Simulation summary

Within PW6B95-D3(BJ)//ωB97X-D3(BJ), GeH₄ + BCl₃ → GeH₃Cl + BHCl₂ (gas-phase ligand exchange) (remark: not checked against measurements) is found to have an enthalpy barrier at 298 K with respect to the free reactants on the singlet potential energy surface of 99.5 kJ mol⁻¹.